Computed values

Crystal & Symmetry & Case & Method & Remark & Result \\
\hline
monoclinic HfSnS$_{4}$ & Pc & - & PBEsol & - & energy of formation -0.90 eV/atom \\
α-ZrSi & - & neutral interstitial C atom (C$_\text{i}$), 32 atoms/cell & PBE & - & largest shift of a host atom 0.200 Å \\
hcp Cd & - & (10$\bar{1}$0) surface, 10.2 Å thick & WC & doubtful & density of states within about 0.2 eV of the Fermi level 0.331 states/eV per atom \\
rhombohedral Sb$_{2}$Te$_{3}$ & R$\bar{3}$m & 2D sheet, 1 ML & LDA & - & mean electron mass 0.10 m_e \\